DFT results

We ran HSE06 on an N vacancy with added 2 H near the interface of Si3N4 on the polar faces of GaN (1.5 Å into the amorphous Si3N4 from interface 1, the Ga face, (0001), of GaN against Si3N4) (remark: one site in one model; the defect moves or rebonds away from this site; not checked against measurements) and found that its binding energy (positive if bound) relative to 2 separate atoms of interstitial H 1.8 Å into the amorphous Si3N4 (Fermi level at mid-gap of GaN) is -2.55 eV and its binding energy (positive if bound) relative to 2 separate atoms of interstitial H 1.8 Å into the amorphous Si3N4 (Fermi level at the CBM of GaN) is -0.28 eV.